- BeCdSeTe (space group #25): r2SCAN (remark: without LO-TO splitting) highest phonon wavenumber at q = 0 (without LO–TO splitting) 458 cm-1